Calculated properties

Compound & Symmetry & System & Functional & Calculated band gap [eV] \\
\hline
TaMo2N3 (tantalum molybdenum nitride) & P-31m & (10-10) facet, 8.6 Å thick film & PBEsol & 0.0 \\